First-principles data

Formula & Case & Method & Remark & Result \\
\hline
amorphous HfO$_2$ surface at a coverage of 6.7 OH per nm² & C atom (in C4H13HfN2O; bonded to 3 H and N; one of 4 alike) of the adsorbed product of the step O-Hf(NMe2)3* + H2O → O-Hf(NMe2)2(OH)* + HNMe2 (earlier: Hf(NMe2)4 binds at O-H and loses NMe2 as HNMe2), 0.84 nm⁻² coverage & PBEsol ΔSCF on r2SCAN+rVV10 geometries & not checked against measurements; one small patch, and a learned potential made the glass; the product may have lower forms & C 1s core-level shift (CLS) vs. C bonded to 3 H and N in gas-phase TDMAH, averaged over 8 such atoms -0.97 eV \\
amorphous SiO$_2$ surface at a coverage of 4.1 OH per nm² & C atom (in a molecule with no bond to the surface; bonded to 3 H and Si; one of 6 alike) of intact adsorbed SiMe3(NHSiMe3), 0.69 nm⁻² coverage & PBEsol ΔSCF on r2SCAN+rVV10 geometries & not checked against measurements; one small patch, and a learned potential made the glass; the surface is metastable, as it has a lower form & core-level C 1s binding-energy shift (relative to C bonded to 3 H and Si in gaseous SiMe3(NHSiMe3)) -0.26 eV \\